Calculated properties

PBEsol gives the band of the bend of OH bonded to Si (the highest in wavenumber of 3 such; one mode per cell) at the reacting site before the step O-H* + SiMe3(OMe) → O-SiMe2(OMe)* + CH4 on amorphous SiO$_{2}$ slab bearing 4.1 OH per square nanometer of surface (simulation cell of 1.5 nm²) (remark: such values missed their lab check in r2SCAN+rVV10; one small patch, and a learned potential made the glass) an ω$_{harm}$ of 1119 cm⁻¹.